Computed values

crystal & space group & case & method & remark & result \\
\hline
cubic Ge & Fd$\bar{3}$m & Li on an interstitial site at the Shockley partial with a 90° angle between Burgers vector and dislocation line, Burgers vector 1/6⟨112⟩, line along ⟨110⟩, glide plane (111), core structure: glide set, with the double-period reconstruction, one defect per 16.1 Å of line & r2SCAN & - & Li nearest-neighbour distance at the dislocation core (q = +1) 2.65 Å; Löwdin Q(Li), core site, charge state +1 0.75 e; distance from the dislocation core center to the most stable site, q = +1 1.6 Å; Voronoi excess volume, before segregation, of its most favourable core site at charge +1 3.5 % \\
GaN & P63mc & interstitial Li at the threading mixed (a+c) dislocation, Burgers vector 1/3⟨11-23⟩, line along [0001], glide plane (1-100), lowest core structure found, one defect per 10.4 Å of line & r2SCAN & - & d$_{min}$(Li–X) in bulk, X = any neighboring atom, charge state +1 1.95 Å; Löwdin charge of Li in the bulk, charge state +1 0.83 e \\
an extra Li atom in organosilicate glass (SiCOH) with CH2 as a quarter of its bridges & - & charge +1, mean over cells' lowest sites & r2SCAN & this method missed its lab check; the glass is a bond-switching model & first-neighbour distance of the Li atom 1.94 Å \\
amorphous Al$_{2}$SiO$_{5}$ with one added Li atom & - & charge +1, mean over cells' lowest sites & r2SCAN & this method missed its lab check; a learned potential made the glass & first-neighbour distance of the Li atom 1.95 Å \\